First-principles data

Task: estimate the rev-vdW-DF2 result for Ni(PF3)2(ads) → Ni(PF3)(ads) + PF3(ads) on mixed-terminated (Al/Ni) NiAl(110).
Answer: Ni-P distance in the transition state (breaking bond) 2.59 Å, magnitude of the transition state's imaginary frequency (rigid slab) 63 cm-1, net Bader charge on the adsorbate in the transition state -0.65 e and zero-point correction to the forward barrier -0.02 eV

Task: estimate the rev-vdW-DF2 result for the reaction Ni(PF3)* → Ni* + PF3* on Ni-terminated δ-Ni2Si(100) (axes b < a < c).
Answer: Ni-P distance in the transition state (breaking bond) 3.19 Å, magnitude of the transition state's imaginary frequency (rigid slab) 48 cm-1, net Bader charge on the adsorbate in the transition state -0.18 e and zero-point correction to the forward barrier -0.03 eV